DFT (r2SCAN) gives UAsTe (P4/nmm) an average DOS within approximately ±0.2 eV of the Fermi level of 0.968 states/eV per atom, a spin polarization near EF of 85.08 %, a VRH shear modulus G of 39.24 GPa, a Hill-averaged Young's modulus of 98.85 GPa, an elastic modulus C11 of 122.6 GPa and an elastic modulus C12 of 48.66 GPa.
DFT-PBEsol gives hexagonal FeSe (P6_3/mmc, no. 194) an average DOS within approximately ±0.2 eV of the Fermi level of 1.066 states/eV per atom, a mean carrier speed at the Fermi energy of 2.848 10⁵ m/s, a spin polarization near EF of -39.20 % and a maximum site-projected spin moment of 2.011 Bohr magnetons.
DFT-PBEsol predicts that MnFePd2Ni4 (P4/mmm) (+1% biaxial strain in the (001) plane) has an average DOS within approximately ±0.2 eV of the Fermi level of 0.704 states/eV per atom, a spin polarization near EF of -39.44 %, a maximum site-projected spin moment of 3.447 Bohr magnetons, a strain energy per atom of 1.656 meV atom⁻¹ and a mean in-plane normal stress in the tension-positive convention of 2.410 GPa.
DFT (r2SCAN) gives tetragonal FeNi3 (I4/mmm, no. 139) an average DOS within approximately ±0.2 eV of the Fermi level of 0.857 states/eV per atom, a mean carrier speed at the Fermi energy of 2.799 10⁵ m/s, a spin polarization near EF of -68.04 %, a maximum site-projected spin moment of 3.136 Bohr magnetons and an orbital magnetic moment of the most magnetic element of 0.053 Bohr magnetons. Measurements on FeNi3 (phase not stated) find an ordered moment of 2.97 μB (for Fe, ordered alloy, order about 0.9 assumed, neutron diffraction).
hybrid DFT (HSE06) predicts that Ta5AlC2 (P-6m2) has an average DOS within approximately ±0.2 eV of the Fermi level of 0.341 states/eV per atom.
DFT-PBEsol predicts that tetragonal Co2PtNiSi2 (P-4m2, no. 115) has an average DOS within approximately ±0.2 eV of the Fermi level of 0.599 states/eV per atom, a VRH shear modulus G of 78.26 GPa, a Hill-averaged Young's modulus of 208.7 GPa, an elastic modulus C11 of 309.1 GPa, an elastic modulus C12 of 177.9 GPa and an elastic modulus C13 of 138.2 GPa.
rev-vdW-DF2 predicts that monoclinic TaSn2S2Se4 (C2/m, no. 12) (+2.25% [010]/[100] shear strain) has an average DOS within approximately ±0.2 eV of the Fermi level of 0.244 states/eV per atom, a strain energy per atom of 0.780 meV atom⁻¹ and a σ_shear of 0.457 GPa.
HSE12 predicts that triclinic Pt3Ni2 (P-1, no. 2) (ferromagnetic configuration) has an average DOS within approximately ±0.2 eV of the Fermi level of 0.321 states/eV per atom, a spin polarization near EF of -17.64 % and a maximum site-projected spin moment of 1.427 Bohr magnetons.
DFT (r2SCAN) gives monoclinic Zr7Mn2 (C2/m, no. 12) an average DOS within approximately ±0.2 eV of the Fermi level of 0.785 states/eV per atom.
HSE12s gives tetragonal VTaGe (I4/mmm, no. 139) an average DOS within approximately ±0.2 eV of the Fermi level of 0.604 states/eV per atom.
WC gives cubic Laves phase TiCo2 an average DOS within approximately ±0.2 eV of the Fermi level of 1.402 states/eV per atom.
LDA+SOC gives B1 NpS an average DOS within approximately ±0.2 eV of the Fermi level of 2.676 states/eV per atom, a maximum site-projected spin moment of 2.556 Bohr magnetons and a largest single-atom μ_orb (magnitude) of 2.650 Bohr magnetons. Experiment gives it an ordered moment of 0.9 μB (for Np, 4.2 K).